DFT results

Formula  Symmetry  Case  Functional  Remark  Result  experimental value
B2HfPbSe6  R-3  -  MACE-MPA-0 (machine-learned potential)  -  bulk modulus 42 GPa  -
C2Ge2SnTa5  R3m  -  DFT (r2SCAN)  -  lowest q = 0 optical phonon frequency ν_opt (minus sign if imaginary) -46.49 cm⁻¹  -
NiTa  P4/nmm  -  DFT (r2SCAN)  -  average volume per atom 14 Å³/atom  -
Hf2N4VZr  Pmmm  lattice parameters set to Hf2ZrTiN4 values  TM  -  density of states within about 0.2 eV of the Fermi energy 0.385 states/eV per atom; spin polarisation in the vicinity of the Fermi level 13.63 %; maximum local spin moment 1.610 μB  -
AuI2Tl  C2/m  -0.5% uniaxial deformation along [001]  WC  -  computed band gap 1.6 eV  -
Mo2N4RuTi  P-3m1  -  DFT (r2SCAN)  -  average volume per atom 10 Å³/atom  -
F2PtTe  P2_1/m  -  rVV10  -  E_f -1.2 eV/atom  -
MgTe  Fm-3m  +3% biaxial strain in the (111) plane  DFT (r2SCAN)  without LO-TO splitting  top zone-centre optical mode 120 cm⁻¹  unstrained MgTe (phase not stated): zone-centre TO phonon 235 cm⁻¹ (300 K, Raman spectroscopy)
CsSrBiBr6  P312  +0.8% biaxial strain in the (11-20) plane  DFT-PBEsol  -  lowest q = 0 optical phonon frequency ν_opt (minus sign if imaginary) 13.41 cm⁻¹; mean clamped-ion dielectric constant 3.101; polarization-averaged long-wavelength refractive index 1.761  -
LiVF6  C2/m  -  DFT-PBEsol  without LO-TO splitting  top zone-centre optical mode 674 cm⁻¹  -
CoSiTa4  I422  -1.6% uniaxial deformation along [110]  DFT-PBEsol  without LO-TO splitting  top zone-centre optical mode 444 cm⁻¹  -
3R-WS2  R3m  -1.2% uniaxial strain along [1-100]  HSE06+D3(BJ)  -  computed lowest direct band-gap energy E_dir 2.443 eV  unstrained WS2 (3R, R3m): smallest direct gap 2.06 eV (77 K, A exciton transition energy, exciton binding not added)
CSi5Ti8  I-4  -  DFT-PBEsol  -  density of states within about 0.4 eV of the Fermi energy 0.649 states/eV per atom; G_VRH 77.76 GPa; VRH Young's modulus 198.2 GPa; elastic stiffness c11 321.0 GPa; elastic stiffness c12 84.14 GPa; elastic stiffness c13 63.54 GPa  -
Cs2SiTe4Zn  I-42m  -  HLE17  -  electron effective mass m* 0.58 m0  -
GeHfO8Pb2  Immm  -  PET-MAD-S 1.6+D3(BJ) (machine-learned potential)  without LO-TO splitting  top zone-centre optical mode 775 cm⁻¹  -
Au2MgZn  P4/mmm  -  DFT (r2SCAN)  doubtful  mean carrier speed at the Fermi energy 13.24 10⁵ m/s  -
Sc2Si  P4/nmm  -  DFT-PBEsol  -  computed band gap 0.0 eV  -
L21 Co2MnSn  -  +3% (001) biaxial strain, out-of-plane dimension fixed  DFT (LDA)  -  density of states within about 0.2 eV of the Fermi energy 0.358 states/eV per atom; mean carrier speed at the Fermi energy 4.956 10⁵ m/s; spin polarisation in the vicinity of the Fermi level 73.94 %; maximum local spin moment 3.062 μB; ΔE vs. the undeformed cell 29.15 meV per atom; average of the two in-plane principal stresses (tension taken as positive) 11.77 GPa  unstrained Co2MnSn (L2_1, Fm-3m): ordered moment 3.6 μB (for Mn)
TiRu2  Fd-3m  -  SevenNet-0 (machine-learned potential)  -  G_VRH 19.69 GPa; VRH Young's modulus 57.10 GPa; elastic stiffness c11 201.2 GPa; elastic stiffness c12 183.7 GPa; elastic stiffness c44 33.49 GPa; Poisson's ratio (Voigt–Reuss–Hill average) 0.450  -
Bi4O7  P-1  -  DFT (r2SCAN)  without LO-TO splitting  top zone-centre optical mode 650 cm⁻¹  -
BiCsLi4RbSb  Pmm2  at 8 gigapascals  PET-OMat-S (machine-learned potential)  -  average volume per atom 24 Å³/atom  -
Al2Co3Ge2  Immm  +1% (100) biaxial strain, out-of-plane dimension fixed  DFT (r2SCAN)  -  density of states within about 0.2 eV of the Fermi energy 0.415 states/eV per atom; ΔE vs. the undeformed cell 2.835 meV per atom; average of the two in-plane principal stresses (tension taken as positive) 3.560 GPa  -
ordered Cd0.375Hg0.25Zn0.375S  P3m1  -1% isotropic strain within the (0001) plane  DFT (r2SCAN)  -  lowest q = 0 optical phonon frequency ν_opt (minus sign if imaginary) 16.24 cm⁻¹  -
stannite-type Cu2GeTe4Zn  -  -0.75% uniaxial deformation along [100]  DFT-PBEsol  -  ΔE vs. the undeformed cell 0.209 meV per atom; stress along the uniaxial loading direction (positive for tension) -0.332 GPa  -